Simulation summary

Crystal; Symmetry; Case; Functional; Lowest optical-branch frequency at the BZ center (negative for an imaginary mode) [cm-1]; Average high-frequency dielectric constant; Zero-frequency electronic refractive index (directional average); Refractive index difference n_e − n_o
tetragonal Zn2CdMg2S5; I-4m2, tetragonal; (001) in-plane biaxial strain of +3%, no out-of-plane cell relaxation; DFT (r2SCAN); 52.23; 4.703; 2.169; -0.035